AuCu<sub>2</sub>SiS<sub>4</sub> (I-42m, #121), (1 0 0) slab, 8.0 Å film by r2SCAN => WF 6.2 eV